1. 2H-MoS2 (P63/mmc), C on S's site next to Cl on S's site, 2H polytype, at the measured lattice, charge +1, C3v symmetry: HSE06 hybrid DFT average distance between the defect C atom and 3 neighboring Mo atoms 2.002 angstrom